First-principles data

* Mn2ZrO6 (space group P42/mnm): r2SCAN (remark: not an altermagnet) current spin polarization P (maximized over direction) 0.00 %, maximum altermagnetic spin splitting 0.00 eV, average AM spin splitting 0.000 eV
* Ni₂W₂O₉ (space group Cmc2₁, no. 36): r²SCAN+U, by a search for non-collinear orders M_tot (noncollinear) 0.00 μB per formula unit
* Fe₃₂AsSe₈S₂₃ (space group Cm, no. 8): r2SCAN total magnetic moment per atom 0.0 Bohr magnetons per atom
* Tl₂Hg₃Te₄ (space group C2/c, no. 15): DD-RSH-CAM with spin-orbit coupling theoretical bandgap difference (lowest direct − fundamental, DD-RSH-CAM) 0.00 eV
* LiTi2Te4 (space group R-3m), (10-14) surface: r²SCAN+rVV10 electron work function 5.0 eV
* HfWRu (space group I4/mmm): r2SCAN heat of formation -0.4 eV atom⁻¹
* CeVF₆ (space group C2/m, no. 12): r²SCAN+U (remark: the magnetic order is undecided) total magnetic moment per atom 0.4 Bohr magnetons per atom
* FeWO₃F₃ (space group R3, no. 146): r2SCAN bulk elastic modulus 28 GPa
* VMn3C (space group Pm-3m), (210) surface: r2SCAN E_surf 2.0 J m⁻²
* CaSO₄ (anhydrous calcium sulfate) (space group Cm, no. 8): DD-r²SCANH excess of the smallest direct bandgap over the fundamental bandgap at the DD-r2SCANH level 0.25 eV
* Li2CoTa3S7 (space group Pm): r²SCAN+rVV10 V/N 17 Å³ per atom
* Mn₃RhB (space group Pm3̄m, no. 221): r2SCAN bulk elastic modulus 112 GPa